Task: estimate the r²SCAN result for Zn_Ga in Pt4GaSn in No. 123 (1 in every 4 substituted).
Answer: mean density of states in a window of roughly ±0.4 eV centred on EF 0.332 states/eV per atom

Q: What does r2SCAN+D3(BJ) give for ordered PtSe0.5S1.5 in No. 164?
A: The calculated band-gap energy is 0.51 eV.

Q: What does AM05 give for neutral Va_Si (site 4 of 5) in SnSi5C2Ge4 in No. 1 (relative to the pure elements, supercell of 24 atoms) (remark: doubtful: it includes the strain energy of another functional's geometry)?
A: The E_f is -0.48 eV.

Q: What does HSE06 give for a slab model of the (100) surface of ordered Cs0.6Rb0.4I (roughly 8 Å in thickness, a {211} face of the cubic parent, outermost cesium substituted with potassium)?
A: The calculated band-gap energy is 3.67 eV.

Q: What does N12-SX give for the (110) surface of Cs2NaScH6 in Fm-3m (6.3 Å film)?
A: The E_vac − E_CBM is 1.12 eV.

Task: estimate the r2SCAN+rVV10 result for N substituting for O in KCdCO3F in P-6c2 (1 in 18).
Answer: total spin moment per cell 1 μ_B and largest on-site spin moment 0.400 μ_B

Q: What does PBEsol give for a neutral C-on-Al antisite in Cr4InAlC2 in P-6m2 (32-atom cell)?
A: The mean outward NN displacement Δr around the defect is -0.021 angstrom and the largest displacement magnitude among host-lattice atoms is 0.120 angstrom.

Task: estimate the PBEsol result for Rb2CdNiF6 in No. 225 (remark: not the ground state).
Answer: Hill shear modulus 31.87 GPa, isotropic Young's modulus in the Voigt–Reuss–Hill (VRH) scheme 83.44 GPa, elastic stiffness c11 132.9 GPa, elastic stiffness c12 42.85 GPa, elastic stiffness c44 25.21 GPa and largest on-site spin moment 1.664 μ_B

Task: estimate the PBEsol result for the (100) surface of Ti4Mo in No. 87 (film 10.7 angstroms in thickness).
Answer: E_vac − EF 3.81 eV

Q: What does LDA give for Cr3Si-type Ta3Pt (remark: doubtful: the average over energy may be far from the value at the Fermi level itself, and can even change the other way)?
A: The mean density of states in a window of roughly ±0.4 eV centred on EF is 0.963 states/eV per atom.

Q: What does HSE06 give for the (101) surface of ThP2S6 in No. 84 (film 11.3 angstroms in thickness)?
A: The calculated min. direct gap is 3.074 eV.

Q: What does r²SCAN give for the (11-20) surface of ZrNiCuAl in No. 187 (film 4.1 angstroms in thickness)?
A: The mean distance to the closest neighbouring atom is 2.483 angstrom, the film thickness (nucleus to nucleus) is 2.338 angstrom and the minimum nearest-neighbour distance is 2.407 angstrom.

Task: estimate the optB88-vdW result for Sn3WSe8 in P-3m1.
Answer: mean density of states in a window of roughly ±0.4 eV centred on EF 0.462 states/eV per atom

Q: What does LDA give for Ga_Al in Nb6PtAl in No. 200 (1 in every 4 substituted) (remark: doubtful: it includes the strain energy of another functional's geometry)?
A: The substitution energy E_sub is -0.06 eV.

Q: What does HSE06 give for Zn_In (site 3 of 3) in ordered InP0.6As0.4 in No. 5 (1 in every 20 substituted)?
A: The calculated energy gap between occupied and unoccupied states is 0.000 eV.

Q: What does GAM give for Cl substituting for I (3-fold site) in SrI2 in Pbca (1 in 16)?
A: The calculated largest Eg near the Fermi energy is 3.655 eV and the calculated energy gap between occupied and unoccupied states is 3.655 eV.